Computed values

harmonic free energies on optB88-vdW//rev-vdW-DF2 predicts that a layer of adsorbed N atoms on Si/Ti-terminated C54 TiSi₂(131) (lattice parameters a < b < c) (A = 1.11 nm²) (remark: not checked against measurements; rough, and ignores reactions; a lower bound, as no denser layer was counted) has an equilibrium coverage (200 °C, under 10 Pa of N2) of 16.3 per nm², an equilibrium coverage (300 °C, under 10 Pa of N2) of 16.3 per nm² and an equilibrium coverage (400 °C, under 10 Pa of N2) of 16.3 per nm².
harmonic free energies on rev-vdW-DF2 gives I-covered NiAl(100) surface with Al termination (atomic I adlayer) (A = 1.0 nm²) (remark: not checked against measurements; rough, and ignores reactions) an equilibrium coverage (200 °C, under 10 Pa of I2) of 7.0 per nm², an equilibrium coverage (300 °C, under 10 Pa of I2) of 7.0 per nm² and an equilibrium coverage (400 °C, under 10 Pa of I2) of 7.0 per nm².
harmonic free energies on optB88-vdW//rev-vdW-DF2 predicts that an adlayer of atomic Zn on Cu(111) (0.9 nm² cell) (remark: not checked against measurements; rough, and ignores reactions) has an equilibrium coverage (400 °C, under 10 Pa of Zn) of 0.0 per nm².
harmonic free energies on RPBE//rev-vdW-DF2 gives Rh(211) slab with a NH₃ adsorbate layer (A = 1.07 nm²) (remark: rough, and ignores reactions) an equilibrium coverage (200 °C, under 10 Pa of NH3) of 0.0 per nm², an equilibrium coverage (300 °C, under 10 Pa of NH3) of 0.0 per nm² and an equilibrium coverage (400 °C, under 10 Pa of NH3) of 0.0 per nm².
harmonic free energies on optB88-vdW//rev-vdW-DF2 predicts that O/HfN(100) adlayer system with atomic O on the mixed Hf/N termination (A = 1.03 nm²) (remark: not checked against measurements; rough, and ignores reactions; a lower bound, as no denser layer was counted) has an equilibrium coverage (200 °C, under 10 Pa of O2) of 6.8 per nm², an equilibrium coverage (300 °C, under 10 Pa of O2) of 6.8 per nm² and an equilibrium coverage (400 °C, under 10 Pa of O2) of 6.8 per nm².
harmonic free energies on optB88-vdW//rev-vdW-DF2 gives Ru(101̄5) slab with a NH₃ adsorbate layer (A = 1.35 nm²) (remark: rough, and ignores reactions) an equilibrium coverage (200 °C, under 10 Pa of NH3) of 0.7 per nm², an equilibrium coverage (300 °C, under 10 Pa of NH3) of 0.7 per nm² and an equilibrium coverage (400 °C, under 10 Pa of NH3) of 0.0 per nm².
harmonic free energies on RPBE//rev-vdW-DF2 predicts that the NO overlayer on NiSi(010) (mixed Ni/Si termination, b < a < c) (A = 1.16 nm²) (remark: not checked against measurements; rough, and ignores reactions) has an equilibrium coverage (200 °C, under 10 Pa of NO) of 3.5 per nm², an equilibrium coverage (300 °C, under 10 Pa of NO) of 3.5 per nm² and an equilibrium coverage (400 °C, under 10 Pa of NO) of 3.5 per nm².
harmonic free energies on RPBE//rev-vdW-DF2 predicts that Pt(111) slab with a NO adsorbate layer (A = 1.29 nm²) (remark: rough, and ignores reactions) has an equilibrium coverage (200 °C, under 10 Pa of NO) of 2.3 per nm², an equilibrium coverage (300 °C, under 10 Pa of NO) of 0.0 per nm² and an equilibrium coverage (400 °C, under 10 Pa of NO) of 0.0 per nm².